Simulation summary

| Compound | Space group | System | Functional | Result | experiment |
|---|---|---|---|---|---|
| SbF3 (antimony trifluoride) | Ama2, No. 40 | - | GW (G0W0 from r2SCAN) | E_onset (α = 10 μm⁻¹) 7.558 eV; extinction coefficient κ (λ = 589 nm) 0.000 | - |
| Ag1 Ca1 Sb1 | Pnma, No. 62 | (001) plane strained biaxially by +1.5% | r2SCAN | E_onset (α = 10 μm⁻¹) 1.561 eV; reflectance at 589 nm 44.96 %; optical constant n at 589 nm 4.545; extinction coefficient κ (λ = 589 nm) 1.510; optical constant n at 193 nm 1.293; extinction coefficient κ (λ = 193 nm) 1.703 | - |
| O5 Se1 Sn1 | C2/c, No. 15 | under 6 GPa | LAK | E_onset (α = 10 μm⁻¹) 4.566 eV; reflectance at 589 nm 9.451 %; optical constant n at 589 nm 1.888; extinction coefficient κ (λ = 589 nm) 0.000; optical constant n at 193 nm 2.043; extinction coefficient κ (λ = 193 nm) 0.428 | - |
| Cd3 Mg1 Se1 Te3 | P3m1, No. 156 | (0001) plane strained biaxially by -1.2% | PBEsol | E_onset (α = 10 μm⁻¹) 2.443 eV; reflectance at 589 nm 26.88 %; optical constant n at 589 nm 3.106; extinction coefficient κ (λ = 589 nm) 0.362; optical constant n at 193 nm 1.456; extinction coefficient κ (λ = 193 nm) 2.204 | - |
| Cu1 In1 O3 Pb2 S1 | P4/nmm, No. 129 | - | HSE06 | E_onset (α = 10 μm⁻¹) 2.805 eV; reflectance at 589 nm 23.24 %; optical constant n at 589 nm 2.857; extinction coefficient κ (λ = 589 nm) 0.103; optical constant n at 193 nm 2.067; extinction coefficient κ (λ = 193 nm) 1.873 | - |
| Hf1 Nb2 O10 W1 | P4, No. 75 | under 10 GPa | r2SCAN | E_onset (α = 10 μm⁻¹) 3.991 eV; reflectance at 589 nm 17.24 %; optical constant n at 589 nm 2.420; extinction coefficient κ (λ = 589 nm) 0.000; optical constant n at 193 nm 2.073; extinction coefficient κ (λ = 193 nm) 1.437 | - |
| Ca6 N6 O1 W2 | R-3, No. 148 | - | r2SCAN | E_onset (α = 10 μm⁻¹) 2.039 eV; reflectance at 589 nm 26.55 %; optical constant n at 589 nm 2.999; extinction coefficient κ (λ = 589 nm) 0.582; optical constant n at 193 nm 1.783; extinction coefficient κ (λ = 193 nm) 1.426 | - |
| orthorhombic perovskite yttrium scandate | - | uniaxial [001] strain of -1% | HSE12s | E_onset (α = 10 μm⁻¹) 7.079 eV; reflectance at 589 nm 10.75 %; optical constant n at 589 nm 1.976; extinction coefficient κ (λ = 589 nm) 0.000; optical constant n at 193 nm 2.438; extinction coefficient κ (λ = 193 nm) 0.000 | - |
| CaZrO3 (calcium zirconate) | P4/mbm, No. 127 | - | mBJ | E_onset (α = 10 μm⁻¹) 5.199 eV; reflectance at 589 nm 11.08 %; optical constant n at 589 nm 1.998; extinction coefficient κ (λ = 589 nm) 0.000; optical constant n at 193 nm 2.659; extinction coefficient κ (λ = 193 nm) 0.826 | CaZrO3 (orthorhombic perovskite, Pnma): refractive index = 2.06 (at 589 nm, greatest principal value) |
| C3H3BrO2 | Cmc21, No. 36 | under 4 GPa | DD-r2SCANH | E_onset (α = 10 μm⁻¹) 5.153 eV; reflectance at 589 nm 9.250 %; optical constant n at 589 nm 1.874; extinction coefficient κ (λ = 589 nm) 0.000; optical constant n at 193 nm 1.394; extinction coefficient κ (λ = 193 nm) 0.525 | - |
| Ba5Bi2OSe | P4/mmm | - | PBEsol | E_onset (α = 10 μm⁻¹) 1.342 eV; reflectance at 589 nm 32.49 %; optical constant n at 589 nm 3.004; extinction coefficient κ (λ = 589 nm) 1.330; optical constant n at 193 nm 1.082; extinction coefficient κ (λ = 193 nm) 1.547 | - |
| Co1 H6 Rb3 | Fm-3m, No. 225 | - | TASK | E_onset (α = 10 μm⁻¹) 5.296 eV; reflectance at 589 nm 7.306 %; optical constant n at 589 nm 1.741; extinction coefficient κ (λ = 589 nm) 0.000; optical constant n at 193 nm 1.223; extinction coefficient κ (λ = 193 nm) 1.660 | - |
| AgCoRhF6 | P312 | - | r2SCANh | E_onset (α = 10 μm⁻¹) 3.382 eV; reflectance at 589 nm 8.026 %; optical constant n at 589 nm 1.791; extinction coefficient κ (λ = 589 nm) 0.000; optical constant n at 193 nm 1.724; extinction coefficient κ (λ = 193 nm) 0.058 | - |
| ordered Ir2Te1.25S1.75 | P1, No. 1 | (001) plane strained biaxially by -1.2% | r2SCAN | E_onset (α = 10 μm⁻¹) 1.129 eV; reflectance at 589 nm 48.96 %; optical constant n at 589 nm 4.504; extinction coefficient κ (λ = 589 nm) 2.237; optical constant n at 193 nm 1.873; extinction coefficient κ (λ = 193 nm) 2.130 | - |
| Cd1 Hg3 Mg1 Se5 | Imm2, No. 44 | - | EV93 | E_onset (α = 10 μm⁻¹) 2.000 eV; reflectance at 589 nm 27.61 %; optical constant n at 589 nm 3.097; extinction coefficient κ (λ = 589 nm) 0.573; optical constant n at 193 nm 2.057; extinction coefficient κ (λ = 193 nm) 1.505 | - |
| rhombohedral sulfur | - | - | DD-r2SCANH | E_onset (α = 10 μm⁻¹) 4.920 eV; reflectance at 589 nm 15.27 %; optical constant n at 589 nm 2.283; extinction coefficient κ (λ = 589 nm) 0.000; optical constant n at 193 nm 2.564; extinction coefficient κ (λ = 193 nm) 1.427 | S (Fddd): refractive index = 2.038 (native sulphur) |